compound & space group & system & method & remark & result & observed \\
\hline
C & Fd-3m & Nb on C's site, charge 0, spin 1/2, about D2d symmetry, nucleus: Nb with 12 C at 1.89 to 2.59 Å, part of the defect and with the most spin & DD-PBE0 on HSE06 geometries & - & atomic spin population (Voronoi partitioning) 0.663 electrons & - \\
Mg_Ga defect near the interface between amorphous HfO₂ and the amorphous InGaZnO₄ beneath it & - & 3.1 Å deep in a-InGaZnO₄, measured from interface 1 & HSE06 & one site in one model; includes a wider rearrangement of the stack; involves a charge at which the stack's own anions bond to each other; this method missed its lab check & E(+1/-1) − E_V, with E_V of amorphous InGaZnO₄ 1.51 eV & - \\
MgO & Fm-3m & Sc on Mg's site next to interstitial H, charge +1, spin 1/2, about C3v symmetry, nucleus: O with 1 H at 1.74 Å and 6 Mg at 2.09 to 2.19 Å, 1.74 Å from the atom with the most spin & r2SCAN on HSE06 geometries & this charge is never the stable one; in a test radical the isotropic part was over 25% off the all-electron value & isotropic hyperfine interaction with the oxygen-17 nucleus -112 MHz; anisotropic part b of the ¹⁷O hyperfine interaction (A∥ = a_iso + 2b) -27.8 MHz & - \\
amorphous In-Ga-Zn oxide (In:Ga:Zn = 1:4:1) & - & O atom (neighbours Ga at 1.81 Å (which has 4 O), Ga at 1.85 Å (4 O), Zn at 1.99 Å (5 O)), defect-free, quenched sample 1, 1 eV broadening, energy scale calibrated to ZnO's measured peak & r2SCAN with half a core hole & such values missed their lab check; a learned potential made the glass & O K-edge onset energy (σ = 0.25 Mb) 532.79 eV; O K-edge XAS centroid (528–548 eV) 539.09 eV; O K-edge XAS peak position (1st of 2 peaks) 537.6 eV; E_peak (O K-edge XAS, 2nd of 2 peaks) 542.3 eV & - \\
amorphous In-Ga oxide (In:Ga = 1:2) & - & Ga atom (bonded to 5 O at 1.88 to 2.02 Å) (the higher in coupling of 2 such), defect-free, quenched sample 5 & LAK on r2SCAN geometries & such values missed their lab check; a learned potential made the glass & ⁷¹Ga C_Q 15.8 MHz & - \\
oxygen in-diffusion at Ru(0001) & - & 10.5 at./nm² of adsorbed O (6 per simulation cell), surface-to-subsurface migration of the weakest-bound atom between its most stable sites, final depth up to 2.15 Å, others as surface spectators & r2SCAN+rVV10 on rescaled rev-vdW-DF2 geometries & not checked against measurements & energy barrier for the entire pathway, neglecting zero-point vibrational energy 3.89 eV & - \\
2×1 reconstruction of Ge(100) with one H at each end of every dimer & - & ordered monolayer of the alkene C13H27N (Ge-H* + R-CH=CH2 → Ge-CH2CH2R*, R = 11-aminoundecyl), coverage 3.13 molecules nm⁻², 1 per surface cell & r2SCAN+rVV10 on rev-vdW-DF2 geometries & not checked against measurements & SAM formation energy per molecule vs the unfunctionalized surface and gas-phase precursor (negative if exothermic) -2.50 eV & - \\
amorphous In-Ga-Zn-O (In:Ga:Zn = 4:1:1) & - & O atom (bonded to 2 In and 1 Ga; 2.85 Å from the defect) at an O vacancy with one H 4.0 Å away (charge -1; as H on metal; the missing O was bonded to 4 In; the metals nearest to the vacant site are In at 1.7 Å, In at 1.9 Å, In at 2.0 Å, Zn at 3.7 Å and Ga at 3.8 Å) & HSE06 on r2SCAN geometries & such values missed their lab check; a learned potential made the glass; metals trap two of the electrons, and in HSE06 such forms are almost never as stable as charge +1 & ¹⁷O quadrupole coupling C_Q (eQV_zz/h) 6.06 MHz & - \\
InAs (F-43m) with Hg on 6.25% of the In sites (1.1×10²¹ cm⁻³) & - & periodic array of neutral dopants, at the undoped r2SCAN+rVV10 lattice, no spin-orbit coupling & TASK on r2SCAN geometries & not checked against measurements & impurity scattering potential for holes (rms matrix element times cell volume) at q = 0.73 Å⁻¹ and 0.26 eV from the valence band edge 110 eV Å³ & - \\
CH₃C(CH₂)(CH₃)N* → CH₃C(CH₂)CH₃* + N* on Mo₅Si₃(110) & - & - & non-spin-polarized r2SCAN+rVV10//rev-vdW-DF2 in VASP & the same calculation in rev-vdW-DF2 missed its lab check; these minima needn't be the lowest & forward activation energy from the local minimum immediately preceding the transition state 1.058 eV; intrinsic reverse barrier from the local minimum adjoining the transition state on the product side 0.304 eV & - \\
decomposition of CH₃CH* into CH₃C* and H* over Ni/Si-terminated NiSi(010) (lattice constants ordered b < a < c) & - & - & r2SCAN+rVV10//rev-vdW-DF2 & not checked against measurements & reaction energy with each species adsorbed separately 0.16 eV & - \\
polar Pca2₁ HfO₂ containing Be on 3.12% of cation sites together with compensating O-site vacancies on 1.56% of O sites & - & coherent with the (001) plane of the polar phase at +2% biaxial strain, in its own most stable orientation, one SQS supercell (Hf₃₁BeO₆₃) & LDA & not checked against measurements & total energy difference with respect to the Pca2_1 ferroelectric film -3.2 meV per formula unit & - \\
C-type Dy2O3 & - & Ru on Dy's site, on the 8a site with 6 O neighbours at a mean 2.28 Å & r2SCAN with HSE06 band edges & a further charge may be stable & lowest stable charge state q -3 e & - \\
freestanding Hf₀.₅Zr₀.₅O₂ membrane with (011) faces and 8 cation layers, derived from the polar oIII polymorph (Pca2_1) & - & P along c, Hf and Zr ordered on alternate planes, F⁻ adsorption on the positive side and F-for-O substitution on the negative side, 2 of each per 37 Å² & r2SCAN+rVV10 & not checked against measurements; it may have no barrier to the lower form; only metastable & average M–F_2c bond length on the negative polar face 2.20 angstrom; average Bader charge of 2-fold cation-coordinated fluorine at the negatively polarized surface -0.79 e; average M–F_3c bond length on the negative polar face 2.33 angstrom; average Bader charge of 3-fold cation-coordinated fluorine at the negatively polarized surface -0.81 e; average M–O_2c bond length on the negative polar face 2.00 angstrom; average Bader charge of 2-fold cation-coordinated oxygen at the negatively polarized surface -1.25 e & - \\
amorphous Ga-Zn mixed oxide with a molar Ga-to-Zn ratio of 5:1 & - & O atom (bonded to 3 Ga; 3.53 Å from the defect) at an O vacancy with one H 4.0 Å away (charge +1; as H on metal; the missing O was bonded to 3 Ga; the metals nearest to the vacant site are Ga at 1.7 Å, Ga at 2.1 Å, Ga at 2.4 Å, Ga at 3.0 Å and Ga at 3.4 Å) & r2SCAN & not checked against measurements; a learned potential made the glass; includes a lasting rearrangement of the glass; without the cell's charged background, about 0.2 eV higher per unit of positive charge; with the core hole its sign may differ & O 1s binding energy shift in the initial-state approximation, relative to the O mean in the pristine film 0.88 eV; defect-induced initial-state shift in the O 1s binding energy of the same atom 0.77 eV & - \\
SiO2 on the polar faces of Al0.25Ga0.75N & - & Al atom (bonded to 4 N at 1.89 to 1.92 Å; 5.6 Å from the defect's centre; 3.9 Å into the Al0.25Ga0.75N from the interface at the N face (000-1) of Al0.25Ga0.75N) at interstitial H (charge +1; 5.1 Å into the Al0.25Ga0.75N from the interface at the N face (000-1) of Al0.25Ga0.75N) in a stack & r2SCAN ΔSCF on HSE06 geometries & atoms' shifts narrowly missed their lab check; one small model of the interface; the frozen core made Al's shifts 12% off in test molecules; not converged with the cell's size & ΔBE (Al 2p, same atom, with defect minus without) 0.14 eV & - \\
the gas-phase ion-pair formation e⁻ + SeCl(OSiMe3) → SeCl⁻ + OSiMe3⁺ (rearranged) + e⁻ & - & - & CCSD(T)//ωB97X-D3(BJ) & not checked against measurements & 0 K thermochemical threshold energy 6.51 eV & - \\
amorphous In-Zn mixed oxide with a molar In-to-Zn ratio of 1:1 & - & In atom (bonded to 6 O; 2.00 Å from the defect) at an O vacancy (charge +2; the missing O was bonded to 3 In and 1 Zn; nearest metals In at 2.0 Å, Zn at 2.2 Å, In at 2.4 Å, In at 2.5 Å and In at 3.5 Å) & r2SCAN & not checked against measurements; a learned potential made the glass; without the cell's charged background, about 0.2 eV higher per unit of positive charge; with the core hole its sign may differ & In 1s binding energy shift in the initial-state approximation, relative to the In mean in the pristine film 0.47 eV; defect-induced initial-state shift in the In 1s binding energy of the same atom 0.13 eV & - \\
bare In0.5Ga0.5As(110) & - & etch step NF3(g) → F (on 1 In) + NF2 (on 1 As) (NF3 breaking its N-F bond), 1.46 nm² cell & r2SCAN+rVV10 & the alloy is an ordered stand-in & scissile F–N bond length in the transition structure 1.62 angstrom; TS imaginary frequency (lower bound) 281 cm-1 & - \\
product complex of the gas-phase silylation Ru(CH2CHCH2)2(cod) + Si2H6 → Ru(CH2CHCH2)(SiH3)(cod) + SiH3CH2CHCH2 & - & singlet; cod: 1,5-cyclooctadiene & ωB97X-D3(BJ) & - & molar entropy at 298 K and 1 bar referenced to the isolated reactants -168.5 J/(mol K); d(C–Si) of the shorter extra bond linking the two reactants 2.64 angstrom; Mayer bond order of the shorter additional C-Si bond between the two reactants 0.20; length of the longer additional bond between the reactants (C-Si) 2.69 angstrom; MBO(C–Si) for the longer additional inter-reactant bond 0.14; total Hirshfeld charge of the reactant 1 fragment 0.12 e & - \\
aqueous-phase hydrolysis of the Si–O linkage in Si(CH₃)₂(OH)-OSi(OH)₃, a cluster mimicking a low-dielectric-constant organosilicate, with the assistance of NH₃ & - & 3 extra explicit H2O, [etchant] = 1 M, associative pathway & r2SCAN-D4/SMD//B3LYP-D4 & this method missed its lab check & effective activation Gibbs energy at 25 °C (maximum rise above the lowest preceding minimum, reactants included) 86.9 kJ mol⁻¹; log10 of the reaction rate per bond in 1/s from the Eyring equation at 25 °C with 1 M etchant -2.4 & - \\
Mo₃Al intermetallic & Pm3̄n & Ge_Al defect, rich limits from the elemental reference phases or the onset of spontaneous vacancy formation, neglecting secondary compound phases & RPBE on r2SCAN geometries & not checked against measurements & solution energy of Ge under Mo-rich conditions, relative to bulk Ge -0.60 eV; solution energy of Ge under Al-rich conditions, relative to bulk Ge 0.32 eV & - \\
hafnium oxide HfO₂ & P4₂/nmc & tetragonal phase & r2SCAN & on a k-mesh that may miss the band edges & computed band gap energy E_g 5.23 eV & band gap = 5.9 eV (tetragonal) \\
*CH₃CNHCH → *CH₃CNCH + *H on the Co/Si-terminated CoSi₂(110) facet & - & - & harmonic transition-state theory on RPBE//rev-vdW-DF2 & - & log10 of the forward rate coefficient in s⁻¹ at 200 °C 1.6; log10 of the forward rate coefficient in s⁻¹ at 300 °C 3.7; log10 of the forward rate coefficient in s⁻¹ at 400 °C 5.2; log10 k_b (s⁻¹ per site, unit coverages) at 300 °C 2.6 & - \\
AlN (0001) face with adsorbed fluorine (F/top-layer Al atomic ratio = 0.75) & - & N atom (bonded to 2 C and Si, and to Al of the surface) of intact adsorbed SiMe3(NMe2), adsorbed at an areal density of 1.00/nm² & PBEsol ΔSCF on r2SCAN+rVV10 geometries & its lab check passed, but had no case like this; the slab has an unscreened polarization field; the slab's own field lowers the top's lines by roughly 0.55 eV against the substrate's; a bond of the surface opens & N 1s BE (vs. E_vac of the adsorbate-free surface, one-point calibration to experiment) 405.68 eV; N 1s core-level shift with respect to the substrate line 2.21 eV & - \\
α-cristobalite SiO2(101) with 4.9 single silanols per nm² & - & reaction O-AlMeCl* + H → O-AlCl(CH2)* + H2 (hydrogen abstraction by a radical; following O-H* + AlMe2Cl → O-AlMeCl* + CH4; the grafted Al is bonded to one O and one OH of the surface), 1.63 nm² cell & HSE06-D3(BJ)//r2SCAN+rVV10 & not checked against measurements & energy barrier relative to the adsorbed reactants 0.27 eV; TS energy relative to isolated reactants 0.24 eV; transition-state energy relative to the adsorbed products 0.36 eV; overall E_a (max. rise from any state to a later state, incl. desorption) 0.27 eV & - \\
6-layer MoS₂ film with stacking AbA BcB CaC BcB AbA BcB, lettered from the bottom & - & stacking listed bottom to top, anions in uppercase & rev-vdW-DF2 with spin-orbit coupling & not checked against measurements & zone-center VBM energy with the top-side vacuum level set to zero -5.492 eV; share of the VBM partial charge density in layer 1 from the bottom 3 %; share of the VBM partial charge density in layer 2 from the bottom 21 %; share of the VBM partial charge density in layer 3 from the bottom 41 %; share of the VBM partial charge density in layer 4 from the bottom 26 %; share of the VBM partial charge density in layer 5 from the bottom 7 % & - \\
aqueous [ZnI2(H2O)2] & - & tetrahedral, singlet & ωB97M-V/SMD//B3LYP-D4 with no outer waters & - & Zn partial atomic charge (IAO) 1.37 e; average net charge per I ligand from IAO population analysis -0.75 e; IAO group charge averaged over the water ligands 0.07 e; q_IAO(most positive H) 0.442 e & - \\
the reaction SiH3Cl* → SiH3* + Cl* on Si-terminated TaSi2(10-12) precovered with 7.9 CH3O per nm² & - & 1.53 nm² cell & RPBE//rev-vdW-DF2 & the layer has a lower arrangement that the search missed; the surface itself rearranges; the search may have missed a lower arrangement of the layer; may include a further rebuilding of the surface; any barrier to entering the layer is left out; no saddle, and the path may rise further & E_max(proposed path) − E(gas-phase reactant) 1.32 eV & - \\
gaseous Sb(SiMe3)Cl2 & - & name: dichloro(trimethylsilyl)antimony & binary-encounter-Bethe (BEB) theory on G0W0 levels//ωB97X-D3(BJ) & not checked against measurements & electron kinetic energy at the ionisation cross-section peak (E_peak) 64 eV & - \\
the aqueous cleavage of the Ge-N bond of GeF3-NH2 (a cluster model of the oxidised surface of a nitride of Ge) by HF & - & 3 further explicit waters, etchant at 1 mol/L, an alternative to the lowest path found, associative path & ωB97M-V/SMD//B3LYP-D4 & this method missed its lab check & effective activation Gibbs energy at 25 °C (maximum rise above the lowest preceding minimum, reactants included) 93.2 kJ mol⁻¹ & - \\
amorphous Ga-Zn mixed oxide with a molar Ga-to-Zn ratio of 2:1 & - & O atom (bonded to 3 Ga at 1.88 to 1.93 Å), pristine, quenched model 5 & r2SCAN with semicore states & such values missed their lab check; a learned potential made the glass & ¹⁷O quadrupole coupling C_Q (eQV_zz/h) 6.28 MHz & - \\